{"compound": "bare W(110) slab", "system": "reaction MoO2Cl2 → MoOCl2* + O* at a full inhibitor layer of pyridine (bound by pyridine → C5H4N* + ½ H2; 4.7 per nm²), 1.48 nm² surface unit cell, gas-phase pressure of 10 Pa", "method": "transition-state theory on rev-vdW-DF2//r2SCAN+rVV10", "remark": "not checked against measurements; from a constrained structure, not a true saddle; the adsorbed precursor is ionized, so this holds only at about one per cell; the inhibitors move aside, over an unknown barrier; the product can fall back, so it assumes a further step that takes 1 s; the rate leaves out the wait in a deeper state, so may be far too fast; the top may be a constrained point on the way into the layer; with estimated vibrations", "log₁₀ of the net reaction rate per surface site (s⁻¹) at 250 °C, side reactions ignored": -3.3, "log₁₀ of the net reaction rate per surface site (s⁻¹) at 400 °C, side reactions ignored": -5.7, "log₁₀ of the net reaction rate per surface site (s⁻¹) at 550 °C, side reactions ignored": -7.2}
{"compound": "bare Cu(111)", "system": "reaction Hf(OiPr)4 → Hf(OiPr)3* + OiPr* (Hf(OiPr)4 = tetraisopropoxohafnium) at a full inhibitor layer of acetylacetone (enol) (bound by Hacac → C5H7O2* + ½ H2; 2.7 per nm²), 1.48 nm² cell, gas at 10 Pa", "method": "transition-state theory on optB88-vdW//r2SCAN+rVV10", "remark": "not checked against measurements; a product has no bond to the surface, and might desorb; an unconfirmed saddle; includes a rearrangement of the surface; the inhibitors move aside, over an unknown barrier; the product can fall back, so it assumes a further step that takes 1 s; with estimated vibrations", "log₁₀ of the net reaction rate per surface site (s⁻¹) at 150 °C, side reactions ignored": 4.1, "log₁₀ of the net reaction rate per surface site (s⁻¹) at 250 °C, side reactions ignored": 2.4, "log₁₀ of the net reaction rate per surface site (s⁻¹) at 350 °C, side reactions ignored": -0.5}
{"compound": "bare Ru(0001) slab", "system": "reaction Ru(tmm)(CO)3 → C7H5O3Ru* + H* (by C-H scission; Ru(tmm)(CO)3 = tricarbonyl(trimethylenemethane)ruthenium) at a full inhibitor layer of ethanol (bound by EtOH → C2H5O* + ½ H2; 5.7 per nm²), less one molecule per cell,, 1.57 nm² surface unit cell, gas-phase pressure of 10 Pa", "method": "transition-state theory on rev-vdW-DF2//r2SCAN+rVV10", "remark": "not checked against measurements; no path to this product was searched; the inhibitors move aside, over an unknown barrier; with estimated vibrations", "log₁₀ of the net reaction rate per surface site (s⁻¹) at 150 °C, side reactions ignored": -6.8, "log₁₀ of the net reaction rate per surface site (s⁻¹) at 250 °C, side reactions ignored": -5.8, "log₁₀ of the net reaction rate per surface site (s⁻¹) at 350 °C, side reactions ignored": -5.0}
{"compound": "amorphous SiO2 film surface with an areal OH density of 4.1/nm²", "system": "reaction [C2H3O2]* + Ru(PhEt)(Et-chd) → [C2H3O2]Ru(PhEt)* + Et-chd (Ru(PhEt)(Et-chd) = (1-ethyl-1,4-cyclohexadiene)(ethylbenzene)ruthenium) at a full inhibitor layer of acetic acid (bound by AcOH + OH* → C2H3O2* + H2O; 3.4 per nm²), 1.45 nm² surface unit cell, gas-phase pressure of 10 Pa", "method": "transition-state theory on optB88-vdW//r2SCAN+rVV10", "remark": "not checked against measurements; from a constrained structure, not a true saddle; one patch of a glass that a learned potential made; the products lie above the transition state; the slab has a lower form; with estimated vibrations", "log₁₀ of the net reaction rate per surface site (s⁻¹) at 150 °C, side reactions ignored": -19.1, "log₁₀ of the net reaction rate per surface site (s⁻¹) at 250 °C, side reactions ignored": -14.7, "log₁₀ of the net reaction rate per surface site (s⁻¹) at 350 °C, side reactions ignored": -12.3}